formula, symmetry, functional, net magnetic moment μ [μB/atom]
YFeF₆, R3̄, r2SCAN+U, 0.00